| Compound | System | Functional | Remark | Result |
|---|---|---|---|---|
| Br/Si(100)-(2×1) (atomic adsorption, each dimer precovered with one OH and one H, all OH on one side of the row) | coverage 0.85 per nm² | r2SCAN+rVV10 | not checked against measurements; a self-trapped state could be lower; the gap nearly closes, so it's sensitive to the cell and method | binding energy to the surface (negative if bound) -1.53 eV; adsorption energy per half Br2 molecule consumed, free Br2 as reference -0.36 eV |
| c-C5H6 adsorbate on the (321) facet of Mo | - | r2SCAN+rVV10//rev-vdW-DF2 | the same calculation in rev-vdW-DF2 missed its lab check | ΔE_ads (negative for stable adsorption) -2.95 eV; formation energy relative to CH4(g) and H2(g) 3.82 eV |
| C2F4 adsorbed on the hydroxylated (0001) surface of α-Al2O3, with 15.3 bridging OH groups per nm² | coverage 0.73 per nm², intact | r2SCAN+rVV10 | not checked against measurements | binding energy to the surface (negative if bound) -0.48 eV |
| H2O adsorbed on an α-cristobalite SiO2(101) slab carrying 4.9 Si-CH3 per nm² | coverage 0.61 per nm², intact | rev-vdW-DF2//r2SCAN+rVV10 | not checked against measurements | binding energy to the surface (negative if bound) -0.31 eV |
| CoCp(CO)2 adsorbed on hydroxylated monoclinic HfO2(-111), with 2.3 terminal OH and 2.3 bridging OH per nm² | coverage 0.76 per nm², intact | RPBE-D3//r2SCAN+rVV10 | not checked against measurements; a bond of the surface opens | binding energy to the surface (negative if bound) -0.27 eV |
| H2 adsorbed on Ir(111) precovered with 13.6 F per nm² | 1.03 nm² cell | r2SCAN+rVV10//rev-vdW-DF2 | the same calculation in rev-vdW-DF2 missed its lab check on clean surfaces | ΔE_ads (negative for stable adsorption) -1.10 eV |
| Ru(dmpd)2 adsorbed on Ru(0001) | dmpd: 2,4-dimethylpentadienyl | rev-vdW-DF2 | this method missed its lab check | ΔE_ads (negative for stable adsorption) -1.11 eV; formation energy relative to Ru(s), CH4(g) and H2(g) 12.92 eV |
| CHF3 on 4H-SiC(0001) terminated by one H atom per surface Si atom | coverage 1.02 per nm², intact | rev-vdW-DF2//r2SCAN+rVV10 | not checked against measurements | binding energy to the surface (negative if bound) -0.12 eV |
| Al(CH3CH(CH2)CH3)I2 on the Al/Sc-terminated Al3Sc(111) surface | - | r2SCAN+rVV10//rev-vdW-DF2 | the same calculation in rev-vdW-DF2 missed its lab check; some starts fell apart, so it may be short-lived | ΔE_ads (negative for stable adsorption) -2.48 eV; formation energy referenced to solid Al and gas-phase CH4, HI and H2 -1.64 eV |
| Si(OEt)4 adsorbed on bare rutile TiO2(110) | coverage 0.87 per nm², intact | r2SCAN+rVV10 | not checked against measurements; depends on the slab's thickness; at best metastable, as a reacted form is lower in r2SCAN+rVV10 | binding energy to the surface (negative if bound) -2.14 eV |
| N2H4 adsorbed on amorphous Si3N4 with 4.3 NH2 and 4.3 NH per nm² | coverage 0.86 per nm², intact | rev-vdW-DF2//r2SCAN+rVV10 | not checked against measurements; one small patch, and a learned potential made the glass; the surface is metastable, as it has a lower form | binding energy to the surface (negative if bound) -0.80 eV |